Calculated properties

- TaIrGe (space group F-43m), -1% biaxial strain in the (110) plane: DFT-r2SCAN energy relative to the unstrained cell 4.135 meV/atom, mean in-plane stress, positive in tension -3.775 GPa
- Ca2Li2SeTeF2 (space group P4mm): r2SCAN+rVV10 volume 18.2 Å³ per atom